First-principles data

crystal, case, functional, remark, adsorption energy (negative if bound) [eV]
Bi(OtBu)3 adsorbed on bare Cu(111), "coverage 0.67 per nm², intact", r2SCAN+rVV10, this method missed its lab check, -2.72